Calculated properties

TlAlF4 (space group I4/mcm), +1.5% biaxial strain in the (110) plane, other dimensions held; GGA-PBEsol; total energy per atom referenced to zero strain 2.265 meV atom⁻¹; average in-plane normal stress (+ tensile, − compressive) 1.879 GPa
monoclinic Sn2GeSiO8 (space group C2, No. 5), -1.5% biaxial strain in the (001) plane; GGA-PBEsol; total energy per atom referenced to zero strain 0.647 meV atom⁻¹; average in-plane normal stress (+ tensile, − compressive) -0.124 GPa